Calculated properties

ScYN2 (space group #123) / RPBE / heat of formation -1.6 eV/atom
SnGeSi2O8 (space group #47) / WC (remark: doubtful: it includes the strain energy of another functional's geometry) / heat of formation -2.1 eV/atom
Co3NaB (space group #191) / DFT-PBE / heat of formation 0.2 eV/atom
IrNi5MoW (space group #38) / BLYP (remark: doubtful: it includes the strain energy of another functional's geometry) / heat of formation -0.1 eV/atom
MoWGeSi3 (space group #8) / AM05 (remark: doubtful: it includes the strain energy of another functional's geometry) / heat of formation -0.5 eV/atom
Ta4HfC5 (space group #12) / DFT-PBE (remark: doubtful: it includes the strain energy of another functional's geometry) / heat of formation -0.7 eV/atom
SnRu2PbO6 (space group #123) / r2SCAN+rVV10 (remark: doubtful: it includes the strain energy of another functional's geometry) / heat of formation -1.1 eV/atom
Tl3ZnCl5 (space group I4/mcm) / DFT (LDA) (remark: doubtful: it includes the strain energy of another functional's geometry) / heat of formation -1.3 eV/atom
AlGa3N2P2 (space group #8) / WC / heat of formation -0.4 eV/atom
Au4Pt (space group #71) / DFT-PBEsol / heat of formation 0.0 eV/atom
InAu2 (space group #139) / MACE-MPA-0 (machine-learned potential) / heat of formation -0.2 eV/atom
ZnSn2CdO4 (space group #107) / PBE+D3(BJ) / heat of formation -1.1 eV/atom